Computed values

| formula | case | method | remark | Ea from the adsorbed reactant [eV] |
|---|---|---|---|---|
| reaction Ru(C2H5)Cp(CO)2* → Ru(C2H4)Cp(CO)2* + H* on Ru(10-15) precovered with 8.9 O per nm² | periodic surface cell of 1.69 square nanometres | r²SCAN+rVV10//rev-vdW-DF2 | the same calculation in rev-vdW-DF2 missed its lab check on clean surfaces' barriers; the layer rearranges into a higher form than its reference, and a lower one may exist; the layer has a lower arrangement that the search missed; the search may have missed a lower arrangement of the layer; further bonds break past the saddle | 1.41 |
| the reaction CHCHO* → HCO* + CH* on Ir(100) | - | RPBE//rev-vdW-DF2 | - | 0.88 |